DFT results

Calculations on a Si atom (bonded to 2 O at 1.60 to 1.62 Å, 1 H at 1.69 Å and 1 Si at 2.26 Å; bonded to the added H; 0.4 Å into the amorphous SiO2 from the interface) at interstitial H (charge +1; 0.3 Å into the Si from the interface) in a stack of Si(001) with an overlayer of SiO2 (model 2) with HSE06 (remark: one small model of the interface) yield a ground-state IAO charge of Si of 1.29 e.
Calculations on a Si atom (bonded to 3 C at 1.87 to 1.93 Å and 1 Si at 2.44 Å; 2.1 Å from the defect's centre; 0.7 Å into the 4H-SiC from the interface) at an O vacancy with added H (charge +1; 0.7 Å into the amorphous SiO2 from the interface) in a stack of SiO2 on (11-20) 4H-SiC with HSE06 (remark: one small model of the interface; the passivant doesn't stay bonded at the defect) yield a ground-state IAO charge of Si of 0.78 e.